Within LAK, a neutral Si vacancy (site 3 of 7) in GeSi7 (space group R3m) (32-atom cell, Ge-rich) (remark: doubtful: it includes the strain energy of another functional's geometry) is found to have a formation energy of 3.00 eV. Within SCAN, a neutral V_Si center (site 2 of 2) in monoclinic GeSi2N4 (space group #11) (28-atom cell, chemical potentials of the pure elements) (remark: doubtful: it includes the strain energy of another functional's geometry) is found to have a formation energy of 11.79 eV. Within PET-OMat-S (machine-learned potential), a neutral S_i center in trigonal Na2BaS2 (space group #164) (30-atom cell, chemical potentials of the pure elements) is found to have a formation energy of 0.64 eV. Within r2SCAN meta-GGA, a neutral V_B center (site 1 of 2) in beta-MoB2 (Mo-rich limit, 24-atom supercell) is found to have a formation energy of 2.11 eV. A neutral Al_Ni center (site 1 of 2) in orthorhombic Al5Ni3Co2 (space group #65) (40-atom cell, chemical potentials of the pure elements) was studied in DFT (PBE) (remark: doubtful: it includes the strain energy of another functional's geometry), where its formation energy equals 1.84 eV. Within PET-OMat-S (machine-learned potential), a neutral V_Zr center in tetragonal ordered Hf0.75Zr0.25O2 (space group #115) (48-atom cell, chemical potentials of the pure elements) is found to have a formation energy of 15.91 eV. Within DFT-LDA, a neutral V_Al center in rhombohedral AlFeLa2O6 (space group #148) (40-atom cell, chemical potentials of the pure elements) (remark: doubtful: it includes the strain energy of another functional's geometry) is found to have a formation energy of 6.93 eV. A neutral Sn_Ge center (next to 4 Si) in trigonal ordered Sn0.125Ge0.625Si0.25 (space group #156) (32-atom cell, chemical potentials of the pure elements) was studied in DFT (PBEsol), where its formation energy equals 0.28 eV. A neutral V_Ti center in orthorhombic ordered Zr0.5Ti0.5O2 (space group #30) (24-atom cell, chemical potentials of the pure elements) was studied in DFT (PBEsol), where its formation energy equals 15.77 eV. A neutral V_Ta center in hexagonal TaZrN2 (space group #187) (36-atom cell, chemical potentials of the pure elements) was studied in SCAN (remark: doubtful: it includes the strain energy of another functional's geometry), where its formation energy equals 2.62 eV. Within DFT (PBEsol), a neutral Ni_Nb center in cubic NiNbSi (space group #216) (24-atom cell, chemical potentials of the pure elements) is found to have a formation energy of 0.04 eV. A neutral H_i center in tetragonal NiRhAs (space group #129) (24-atom cell, chemical potentials of the pure elements) was studied in r2SCAN meta-GGA (remark: doubtful: it includes the strain energy of another functional's geometry), where its formation energy equals 1.43 eV. A neutral V_Si center (site 2 of 5) in trigonal CSi5 (space group #156) (Si-rich limit, 24-atom supercell) was studied in rev-vdW-DF2, where its formation energy equals 2.38 eV. Within DFT (PBE), a neutral V_Ga center in CuAu-I ordered In0.5Ga0.5As (32-atom cell, chemical potentials of the pure elements) (remark: doubtful: it includes the strain energy of another functional's geometry) is found to have a formation energy of 2.56 eV. A neutral Al_Fe center (next to 4 Al and 4 Fe) in D03-ordered AlFe3 (Fe-rich limit, 32-atom supercell) was studied in MACE-MPA-0 (machine-learned potential), where its formation energy equals 0.78 eV. Within r²SCAN+D4, a neutral Bi-on-Te antisite (3-fold site) in Bi2Sb2Se3Te3 (space group P-1) (30-atom cell, from the pure elements) (remark: doubtful: it includes the strain energy of another functional's geometry) is found to have a formation energy of 0.64 eV.